First-principles data

one O atom on a suspended h-BN monolayer with a N-centred tetravacancy (the N and its three nearest neighbours removed)
functional: rev-vdW-DF2 on r2SCAN+rVV10 geometries
remark: r2SCAN+rVV10 missed the one such barrier measured; bonds of the sheet break open; only between two bound sites, not for getting free; leaving the opening costs more; partly strain, at r2SCAN+rVV10's lattice constant; this method shows no barrier at that structure
crossing barrier through the membrane from the deepest minimum: -0.04 eV

1T-TiS₂ monolayer, free-standing, with adjacent upper-face and lower-face S vacancies at minimum separation and one Nb atom
functional: rev-vdW-DF2 on r2SCAN+rVV10 geometries
remark: not checked against measurements; the empty opening is metastable; assumes that the spin changes freely
Eb for penetration through the sheet, from the most stable site: 1.02 eV

one Hf atom on a free-standing octahedral (1T) TiS₂ monolayer missing one S atom from its upper face
functional: HSE06+rVV10 on r2SCAN+rVV10 geometries
remark: not checked against measurements; the atom pulls one of the sheet's from its place
Eb for penetration through the sheet, from the most stable site: 1.09 eV

single Ta adatom on free-standing pristine monolayer 1H-WSe₂ under 6% biaxial tensile strain
functional: RPBE on r2SCAN+rVV10 geometries
remark: not checked against measurements
Eb for penetration through the sheet, from the most stable site: 4.31 eV

one Ru atom on a free-standing octahedral (1T) SnS₂ monolayer missing one S atom from its upper face
functional: r2SCAN+rVV10
remark: not checked against measurements; a lower state that displaces an atom of the sheet isn't counted
Eb for penetration through the sheet, from the most stable site: 2.64 eV